| Compound | Case | Method | Remark | Core-level As 3d5/2 binding energy (from the vacuum level of the adsorbate-free surface, calibrated to one measured line) [eV] |
|---|---|---|---|---|
| bare GaAs(110) | surface As atom (bonded to 3 Ga, and to Si of the adsorbate; 0.4 Å below the adsorbate-free surface's top heavy atom) beside reacted SiCl4 (split into Cl3Si (on As) and Cl (on Ga)), coverage 0.74 per nm² | PBEsol ΔSCF on r2SCAN+rVV10 geometries | its lab check passed, but had no case like this; its calibration, in a metal, may not carry over; other products may be lower | 46.35 |